Computed values

| Crystal | Space group | System | Method | Largest local d moment surviving at long times in the paramagnet [Bohr magnetons] | Largest unscreened (instantaneous) d-shell local moment [Bohr magnetons] |
|---|---|---|---|---|---|
| MnAlSn | Pnma | (001) biaxial strain, ε<sub>∥</sub> = +1.6%, ε<sub>⊥</sub> = 0 | PBEsol+DMFT | 0.899 | 2.121 |